## aluminium phosphide (space group F-43m, no. 216), mode I cleavage on (111), cleavage between adjacent Al and P planes spaced 2.37 Å apart
DFT (r2SCAN) results
remark: not checked against measurements
maximum traction under rigid separation: 21.9 GPa
separation δ at maximum traction: 0.64 Å